First-principles data

Calculations on the gas-phase reaction RuCp(allyl)(CO) + H2 → RuCpH(CO) + propene with transition-state theory on ωB97M-V//PBE0-D3(BJ) (remark: not checked against measurements; oxidative addition wasn't searched) yield a log10(k′/s⁻¹), with k′ the pseudo-first-order rate constant at 100 Pa co-reactant and 200 °C of -16.5, a log10(k′/s⁻¹), with k′ the pseudo-first-order rate constant at 100 Pa co-reactant and 300 °C of -12.8 and a log10(k′/s⁻¹), with k′ the pseudo-first-order rate constant at 100 Pa co-reactant and 400 °C of -10.2.

With ωB97M-V//ωB97X-D3(BJ), we obtain for gaseous SiMe2(NMe2) (name: (dimethylamido)dimethylsilicon) an rms radius of the orbital vacated by ionization without geometry relaxation of 1.9 Å.